Calculated properties

a free-standing (101) film of 6 cation layers cut from tetragonal (P42/nmc) HfO2 (indexed on a 3.6 × 3.6 × 5.2 Å cell, bare, doped with 2 In for Hf and 1 O vacancy per 45 Å² cell, dopants in the second cation layer) was studied in LDA on r2SCAN+rVV10 geometries (remark: the same calculation in r2SCAN+rVV10 missed its lab check; the doped film is only metastable; the doped film is only metastable with the dopants in the middle), where its segregation energy from the film's middle (negative if favorable) equals -0.736 eV per In.